Bi1 Pd1 Sb1 (P-1) / PET-OMat-S (machine-learned potential) / bulk modulus K: 55 GPa